Calculated properties

Q: What does HSE06 hybrid DFT give for the (11-20) surface of In3AlAs2Sb2 (P3m1) (10.9 Å film)?
A: The electron affinity (EA) is 3.75 eV.

Task: estimate the HSE06 hybrid DFT result for CdSbSe2I (C2/m).
Answer: lattice parameter a 13.78 angstrom, cell length b 4.120 angstrom, c-axis lattice parameter 10.51 angstrom, ρ 5.779 g/cm³, nearest-neighbor distance averaged over all atoms 2.731 angstrom and β (conventional cell) 91.46 deg

Task: estimate the vdW-DF-C09 result for the point defect Va_Zn^{0} in rhombohedral GaZnScO4 (R3m) (28-atom cell, chemical potentials of the pure elements) (remark: doubtful: it includes the strain energy of another functional's geometry).
Answer: E_f 6.45 eV

Q: What does optB88-vdW give for the point defect Lu_Sr (site 2 of 2) in pseudowollastonite-type SrSiO3 (1 out of 6) (remark: doubtful: it includes the strain energy of another functional's geometry)?
A: The substitution energy E_sub is 2.12 eV.

Q: What does r2SCAN meta-GGA give for a (10-10) film of CoAuSn4 (about 8 Å thick ({211} on the underlying cubic axes), with Sb for the outermost Sn) (remark: doubtful: a label or description may not fit the structure that was computed)?
A: The work function φ is 4.48 eV.

Q: What does DFT (PBEsol) give for the cubic AlAgYCa(110) surface (F-43m) (slab thickness = 12.8 Å)?
A: The work function φ is 3.42 eV.

Q: What does vdW-DF-cx give for orthorhombic CuV5 (Cmmm)?
A: The electronic density of states near the Fermi level (within about 0.2 eV) is 1.230 states/eV per atom.

Q: What does r2SCANh give for O substituting for F (4-fold site) in Na2ScAgF6 (R3) (1 in 24)?
A: The computed gap between the highest occupied and lowest unoccupied levels is 1.858 eV, the total spin magnetic moment of the cell is 1 Bohr magnetons and the largest local magnetic moment (spin contribution) is 0.505 Bohr magnetons.

Q: What does HSE06 hybrid DFT give for the orthorhombic CoTa5(010) surface (Cmmm) (slab thickness = 19.9 Å) (remark: doubtful: it includes the strain energy of another functional's geometry)?
A: The surface energy σ is 2.75 J/m^2.

Task: estimate the r2SCAN+D3(BJ)-ATM result for Sc2BiO (P4/nmm).
Answer: electronic density of states near the Fermi level (within about 0.4 eV) 0.435 states/eV per atom

Task: estimate the r2SCAN+D3(BJ) result for monoclinic Ga2SeS (P2/m).
Answer: mh* (harmonic average over directions) 0.378 m0

Task: estimate the HSE06 hybrid DFT result for the point defect Mo_In in tetragonal In2Ge2O7 (I41/amd) (1 out of 8).
Answer: computed gap between the highest occupied and lowest unoccupied levels 1.338 eV, total spin magnetic moment of the cell 3 Bohr magnetons and largest local magnetic moment (spin contribution) 2.587 Bohr magnetons

Task: estimate the DFT (PBEsol) result for the tetragonal HgNaCsTe2(100) surface (I-4m2) (slab thickness = 7.1 Å).
Answer: electron affinity (EA) 3.47 eV

Q: What does r2SCAN meta-GGA give for the point defect Va_Hf^{0} in a sheet of Ti2HfTe6 (36-atom host supercell)?
A: The thickness between the outermost atoms is 3.467 angstrom, the average outward movement of the atoms coordinating the defect site is -0.159 angstrom and the max. displacement of host atoms is 0.236 angstrom.

Q: What does HSE06 hybrid DFT give for a neutral Pt vacancy (site 3 of 3) in Sc2Pt8As (P4/mmm) (33-atom cell)?
A: The electronic density of states near the Fermi level (within about 0.4 eV) is 0.308 states/eV per atom.

Q: What does GAM give for the (010) surface of MgGa2GeO6 (C2/c) (10.4 Å film)?
A: The E_vac − E_VBM is 7.39 eV.

Q: What does optB88-vdW give for the (010) surface of TlHClBr (Cm) (7.5 Å film)?
A: The electron affinity (EA) is 2.71 eV.

Q: What does r2SCAN meta-GGA give for triclinic PtScO4 (P-1)?
A: The mean atomic volume is 12.2 A^3/atom.

Q: What does GAM give for the point defect Gd_Cd in ilmenite-type SnCdO3 (1 out of 8) (remark: doubtful)?
A: The total spin magnetic moment of the cell is 6.957 Bohr magnetons and the largest local magnetic moment (spin contribution) is 6.692 Bohr magnetons.

Task: estimate the r2SCAN+rVV10 result for the tetragonal FeScC2(100) surface (P4/nmm) (slab thickness = 9.9 Å).
Answer: electronic density of states near the Fermi level (within about 0.2 eV) 0.297 states/eV per atom, spin polarization near the Fermi level 2.25 % and largest local magnetic moment (spin contribution) 2.832 Bohr magnetons

Task: estimate the PET-MAD-S 1.6 (machine-learned potential) result for the point defect Va_Y^{0} in tetragonal InAu2Y2 (P4/mbm) (30-atom cell, chemical potentials of the pure elements).
Answer: E_f 3.32 eV

Task: estimate the r2SCAN meta-GGA result for monoclinic Si8C2Sn3Ge3 (C2).
Answer: mean atomic volume 19.9 A^3/atom

Q: What does DFT (PBEsol) give for Ag2Al7 (P-31m) (remark: without LO-TO splitting)?
A: The highest-frequency Γ mode without LO–TO splitting is 311 cm^-1.

Q: What does r2SCAN meta-GGA give for orthorhombic BiPdCuSe3 (P212121)?
A: The computed min. direct gap is 0.532 eV.